crystal & symmetry & system & measured & method & computed band gap E_g [eV] \\
\hline
ScMg & Pm-3m & on the lattice of ScAg & - & r²SCAN & 0.00 \\
zinc monoselenide & - & at 3 GPa & ZnSe (cubic, F-43m) at ambient pressure: band gap = 2.6 eV & PBE & 1.33 \\